Calculated properties

r2SCAN+rVV10 predicts that La(NH<sub>2</sub>)Te (No. 62) has a formation energy from the elements of -1.09 eV per atom.

DFT (r2SCAN) gives PbGeTeO<sub>6</sub> (No. 149) a formation energy from the elements of -1.44 eV per atom.

DFT (r2SCAN) predicts that Cs<sub>3</sub>CuCoO<sub>5</sub> (No. 2) has a formation energy from the elements of -1.26 eV per atom.

DFT (r2SCAN) predicts that intermetallic SmAl2Sn2 (P-3m1, no. 164) has a formation energy from the elements of -0.28 eV per atom.

DFT (r2SCAN) gives K<sub>3</sub>NiO<sub>3</sub> (No. 11) a formation energy from the elements of -1.31 eV per atom.

DFT (r2SCAN) gives Ni<sub>2</sub>P<sub>2</sub>O<sub>7</sub> (No. 162) a formation energy from the elements of -1.97 eV per atom.

r2SCAN+rVV10 gives Ca<sub>7</sub>SiSb<sub>2</sub>O<sub>2</sub> (No. 139) a formation energy from the elements of -1.80 eV per atom.

DFT-PBE predicts that Gd<sub>4</sub>MgZn (No. 123) has a formation energy from the elements of -0.14 eV per atom.

r2SCAN+U predicts that K4ScCr2F12 (Imma) has a formation energy from the elements of -3.29 eV per atom.

DFT (r2SCAN) gives BI3 (P63/m) a formation energy from the elements of -0.11 eV per atom. Measurements on it find a formation enthalpy of -37 kJ/mol, or -0.0959 eV/atom.

r2SCAN+U+rVV10 predicts that Fe<sub>3</sub>NBr<sub>4</sub> (No. 1) has a formation energy from the elements of -0.45 eV per atom.

DFT (r2SCAN) predicts that Hf<sub>6</sub>RhAs<sub>2</sub> (No. 189) has a formation energy from the elements of -0.80 eV per atom.